DFT results

formula	symmetry	system	functional	remark	formation energy [eV per atom]
GaScLaN3	#156	-	PET-OMat-S (machine-learned potential)	-	-0.96
SnCd2GeAs4	#1	-	LAK	doubtful: it includes the strain energy of another functional's geometry	-0.12
NbWTa2Se8	#156	-	PBE	doubtful: it includes the strain energy of another functional's geometry	-0.73
ZnV2O4	I41/a	-	PBE+U	-	-2.36
PtRhW6	#123	-	PBEsol	-	0.05
La2Ag2Zr3O10	I4/mmm	-	r2SCAN+rVV10	doubtful: it includes the strain energy of another functional's geometry	-3.06
AsTeCl	-	atomically thin sheet	LDA	-	-0.22
VWZr2N4	#8	-	r2SCAN	-	-1.12
In2Ga2AlSb5	Imm2	-	PBE	-	-0.14
Ru2CaSrO6	#121	-	r2SCAN	-	-2.01
NiCoFe	#107	-	LDA	doubtful: it includes the strain energy of another functional's geometry	0.02
AlCuAuNi	#216	-	PW91	-	-0.21
VSeTe	-	sheet	LDA	doubtful: it includes the strain energy of another functional's geometry	-0.42
AlGa3O6	#8	-	r2SCAN+D3(BJ)	doubtful: it includes the strain energy of another functional's geometry	-2.37
In3Al2N5	R3m	-	PBE	-	-0.35
MoRe2O9	#123	-	WC	doubtful: it includes the strain energy of another functional's geometry	-1.79